Computed values

We ran PBEsol on HSE06 geometries on B on C's site next to B on C's site in 4H-SiC (space group P63mc) (4H polytype, charge +1, spin 1/2, on the quasi-cubic site of C and the quasi-cubic site of C, about C1 symmetry, nucleus: Si with 3 C at 1.88 to 1.89 Å and 1 B at 1.97 Å, 1.97 Å from the atom with the most spin) (remark: probably depends on the cell's size) and found that its net spin on the atom (in its Voronoi cell) is 0.020 electrons.
When Co on Zn's site in wurtzite ZnO (space group P63mc) (charge 0, spin 3/2, about C3v symmetry, nucleus: Co with 4 O at 1.97 to 1.99 Å, part of the defect and with the most spin) is calculated with DD-PBE0 on HSE06 geometries, the net spin on the atom (in its Voronoi cell) is 2.719 electrons.
When Cu_i in zinc-blende GeSi (space group F-43m, no. 216) (an ordered alloy, charge 0, spin 1/2, about Td symmetry, nucleus: Si with 4 Ge at 2.40 Å, 7.21 Å from the atom with the most spin, mean of 4 alike) is calculated with PBEsol on HSE06 geometries (remark: probably depends on the cell's size), the net spin on the atom (in its Voronoi cell) is 0.003 electrons.
When a V_O-F_O pair in baddeleyite (O2Zr) (charge 0, spin 1/2, on the O site with 4 Zr at a mean 2.21 Å and the O site with 3 Zr at a mean 2.09 Å, about C1 symmetry, nucleus: Zr with 6 O at 2.04 to 2.31 Å, 3.33 Å from the atom with the most spin) is calculated with PBEsol on HSE06 geometries, the net spin on the atom (in its Voronoi cell) is 0.070 electrons.
When V_N in w-AlN (charge +2, spin 1/2, about C3v symmetry, nucleus: Al with 4 N at 1.87 to 1.92 Å, 2.97 Å from the atom with the most spin, mean of 6 alike) is calculated with DD-PBE0 on HSE06 geometries, the net spin on the atom (in its Voronoi cell) is 0.003 electrons.
When V_Ga in zinc-blende AsGa (charge 0, spin 3/2, about C3v symmetry, nucleus: Ga with 4 As at 2.45 to 2.47 Å, 4.63 Å from the atom with the most spin, mean of 6 alike) is calculated with DD-PBE0 on HSE06 geometries, the net spin on the atom (in its Voronoi cell) is 0.023 electrons.
When P on N's site in β-Si3N4 (space group P63/m) (charge -1, spin 1/2, on the N site with 3 Si at a mean 1.74 Å, about C1 symmetry, nucleus: Si with 4 N at 1.71 to 1.73 Å, 4.77 Å from the atom with the most spin) is calculated with HSE (remark: this charge is never the stable one), the net spin on the atom (in its Voronoi cell) is 0.018 electrons, the net s spin on the atom (in its PAW sphere) is 0.008 electrons, the net p spin on the atom (in its PAW sphere) is 0.009 electrons and the net d spin on the atom (in its PAW sphere) is 0.001 electrons.
When a N_O-Al_Si pair in α-quartz O2Si (space group P3221, no. 154) (charge 0, spin 1, about C1 symmetry, nucleus: Si with 3 O at 1.59 Å and 1 N at 1.77 Å, 1.77 Å from the atom with the most spin) is calculated with HSE, the net spin on the atom (in its Voronoi cell) is 0.009 electrons, the net s spin on the atom (in its PAW sphere) is -0.006 electrons, the net p spin on the atom (in its PAW sphere) is -0.012 electrons and the net d spin on the atom (in its PAW sphere) is 0.007 electrons.
When a C_i-Au_Si pair in diamond cubic Si (space group Fd-3m, no. 227) (charge 0, spin 3/2, about Cs symmetry, nucleus: Au with 5 Si at 2.48 to 2.64 Å, part of the defect, 3.57 Å from the atom with the most spin) is calculated with HSE (remark: a state with opposed spins is lower; the ground state is unsure), the net spin on the atom (in its Voronoi cell) is 0.303 electrons, the net s spin on the atom (in its PAW sphere) is -0.002 electrons, the net p spin on the atom (in its PAW sphere) is 0.145 electrons and the net d spin on the atom (in its PAW sphere) is 0.047 electrons.
When V_In in bixbyite In2O3 (charge 0, spin 1/2, on the In site with 6 O at a mean 2.19 Å, about C2 symmetry, nucleus: In with 5 O at 2.05 to 2.21 Å, 3.16 Å from the atom with the most spin, mean of 2 alike) is calculated with r²SCAN on HSE06 geometries, the net spin on the atom (in its Voronoi cell) is 0.000 electrons.
When O_i in m-HfO2 (charge -1, spin 1/2, about C1 symmetry, nucleus: Hf with 8 O at 2.05 to 2.37 Å, 2.35 Å from the atom with the most spin) is calculated with DD-PBE0 on HSE06 geometries (remark: this charge is never the stable one), the net spin on the atom (in its Voronoi cell) is -0.004 electrons.
We ran DD-PBE0 on HSE06 geometries on F_O in hafnium zirconium oxide (HfZrO4) (space group Pc, no. 7) (polar orthorhombic phase, Hf and Zr in alternate (001) planes, charge 0, spin 1/2, on the O site with 1 Hf and 2 Zr at a mean 2.11 Å, about C1 symmetry, nucleus: Zr with 7 O at 2.07 to 2.22 Å, 3.33 Å from the atom with the most spin) and found that its net spin on the atom (in its Voronoi cell) is 0.097 electrons.
We ran PBEsol on HSE06 geometries on Al_Si in hafnon (HfO4Si) (charge 0, spin 1/2, about Cs symmetry, nucleus: Al with 4 O at 1.70 to 1.82 Å, part of the defect, 1.82 Å from the atom with the most spin) (remark: a lower, rearranged state exists) and found that its net spin on the atom (in its Voronoi cell) is -0.006 electrons.
We ran r²SCAN on HSE06 geometries on Ga_Al in α-Al2O3 (charge -1, spin 1/2, about C3 symmetry, nucleus: O with 4 Al at 1.82 to 2.03 Å, 4.2 Å from the atom with the most spin, mean of 3 alike) (remark: this charge is never the stable one) and found that its net spin on the atom (in its Voronoi cell) is 0.005 electrons.
We ran r²SCAN on HSE06 geometries on a V_N-Al_Si pair in sinoite (N2OSi2) (charge -1, spin 1/2, about C1 symmetry, nucleus: Si with 1 O at 1.63 Å and 3 N at 1.70 to 1.73 Å, 2.95 Å from the atom with the most spin) and found that its net spin on the atom (in its Voronoi cell) is 0.011 electrons.
We ran PBEsol on HSE06 geometries on Al on La's site in hexagonal La2O3 (space group P-3m1) (charge -1, spin 1/2, about Cs symmetry, nucleus: La with 7 O at 2.41 to 2.94 Å, with the most spin, mean of 2 alike) (remark: the cell is far too small for this state) and found that its net spin on the atom (in its Voronoi cell) is 0.108 electrons.
We ran HSE on V_O in cubic O3Y2 (space group Ia-3, no. 206) (charge -1, spin 1/2, about C1 symmetry, nucleus: Y with 5 O at 2.25 to 2.37 Å, with the most spin) and found that its net spin on the atom (in its Voronoi cell) is 0.263 electrons, its net s spin on the atom (in its PAW sphere) is 0.007 electrons, its net p spin on the atom (in its PAW sphere) is 0.040 electrons, its net d spin on the atom (in its PAW sphere) is 0.122 electrons and its net f spin on the atom (in its PAW sphere) is 0.002 electrons.